the reaction Ir(hfac)(CO)2(g) + BH3(g) → Ir(s) + BH2OC(CF3)(CHC(CF3)(O))(g) + 2 CO(g) + 1/2 H2(g), hfac: hexafluoroacetylacetonate / ωB97M-V with measured sublimation enthalpies (remark: this method missed its lab check) / change in enthalpy on reaction, ΔH, at 298 K: -1.07 eV
zinc-blende GaAs (F-43m), Ti on Ga's site, charge -1, 2 unpaired electrons, no free-carrier scattering / PBEsol (partly with r2SCAN force constants) + T-matrix and Boltzmann transport (remark: the same calculation in r2SCAN missed its lab check on dopants that give free carriers; the defect's scattering is probably a little low; leaves out scattering by the defect's spin or reorientation; from a small supercell, whose images affect the defect strongly; the force constants are rough; sensitive to a small gap between the defect's levels) / phononic thermal conductivity at room temperature with 1 × 10¹⁷ defects per cubic centimeter: 35.9 W/mK / phonon heat conductivity for 1 × 10¹⁸ defects per cubic centimetre at room temperature: 35.5 W/mK / κ_L at room temperature with 1 × 10¹⁹ defects/cm³: 32.3 W/mK / κ_ph (T = 300 K, N_def = 1 × 10²⁰ cm⁻³): 22.2 W/mK / κ_lat(300 K) at a defect concentration of 1×10²¹ cm⁻³: 10.6 W/mK
Zn_5 cluster on Ru(0001) fully covered with H occupying the fcc hollow sites, lowest-energy geometry found, no chemical reaction with the support / RPBE (remark: the same calculation in r2SCAN+rVV10 missed its lab check; a larger cell may hold a lower, longer shape) / E/atom above the bulk metal: 0.42 eV / cluster binding energy per atom with respect to atoms in vacuum (> 0 if bound): 0.32 eV / E_frag (3 + 2 atoms, fragments adsorbed): 0.41 eV
luzonite-type Ga3AlAs4, chromium in an interstitial position, ordered phase of the alloy / DD-RSH-CAM (remark: a lower state may be missing; a less sure level; less sure for a partly filled d or f shell; a charge may not be stable; this method missed its lab check) / (2+/+) double donor level above the valence band: 0.20 eV / (2+/+) double donor level below the conduction band: 1.69 eV
O2 Ru1 (P42/mnm), C trapped at a vacancy of O, C adjacent to 3 Ru / r2SCAN meta-GGA (remark: not checked against measurements; run without spin, though r2SCAN would give the crystal moments) / binding energy of interstitial carbon to the vacancy excluding ZPE (positive for attraction): 2.62 eV / E_b of interstitial C to the vacancy (with ZPE, E_b > 0 for attraction): 2.68 eV
clean Si(001)-(2×1) surface with Ge as the topmost atomic layer, neutral S atom on Si's site, in-plane supercell area 2.36 nm² / r2SCAN+rVV10 (remark: this method missed its lab check; its electronic state is in doubt; may include the trapping of the dopant's carrier; the dopant has lost some of that site's bonds) / E_seg, 9th → 6th layer (negative if favorable): -0.17 eV
gas-phase protolysis Ir(EtCp)(CO)2 + HI → IrI(CO)2 + EtCpH, EtCpH: 1-ethylcyclopentadiene / r2SCAN-D4//ωB97X-D3(BJ) (remark: the same calculation in ωB97M-V missed its lab check on transition metals' reaction enthalpies) / heat of reaction ΔH at 298 K: 67.0 kJ mol⁻¹
reaction Si3H8* → SiH3SiH2SiH2* + H* on Si-terminated NiSi2(111) precovered with 5.2 CH2CHCH2 per nm², slab cell with a surface area of 1.15 nm² / optB88-vdW//rev-vdW-DF2 (remark: not checked against measurements; the surface itself rearranges; the layer has a lower arrangement that the search missed; the search may have missed a lower arrangement of the layer) / reaction energy for separately adsorbed reactants and products: -0.06 eV
MgZnSe2 (P-4m2), Bi on Zn's site, an ordered alloy / r2SCAN+rVV10 with HSE06 band edges (remark: a further charge may be stable) / most positive stable charge: 1 e / lowest thermodynamically stable charge state: -1 e
gallium zinc oxide (amorphous, 5 Ga per 1 Zn), O atom (neighbours Ga at 1.77 Å (which has 4 O), Ga at 1.78 Å (4 O); 2.84 Å from the defect) at an O vacancy (charge +2; the missing O was bonded to 3 Ga; nearest metals Ga at 2.2 Å, Ga at 2.4 Å, Ga at 2.5 Å, Ga at 2.5 Å and Ga at 2.8 Å) / r2SCAN with half a core hole (remark: such values missed their lab check; a learned potential made the glass; includes a lasting rearrangement of the glass) / O K-edge XAS onset shift vs. the same atom in the defect-free structure: -1.02 eV / E_centroid(with defect) − E_centroid(without defect) for the same atom's O K-edge absorption: -0.03 eV
amorphous 5:1:3 indium-gallium-zinc oxide, In atom (bonded to 5 O; 2.79 Å from the defect) at interstitial H (charge +1; as a hydroxyl; nearest metals Zn at 2.6 Å, In at 2.6 Å, In at 2.7 Å, In at 2.7 Å and In at 2.8 Å) / r2SCAN meta-GGA (remark: such values missed their lab check, which had only other elements; a learned potential made the glass) / ¹¹⁵In nuclear quadrupole coupling constant (C_Q): -180 MHz / asymmetry η_Q of the quadrupole coupling tensor: 0.66
α-cristobalite SiO2(101) with 4.9 single silanols per nm², band of the torsion of OH bonded to Si (one mode per cell) at the reacting site after the step O-H* + Hf(MeCp)2Me(OMe) → O-Hf(MeCp)Me(OMe)* + MeCpH, 1.6 nm² cell / rev-vdW-DF2 (remark: such values missed their lab check in r2SCAN+rVV10; the product may have lower forms) / harmonic frequency: 795 cm^-1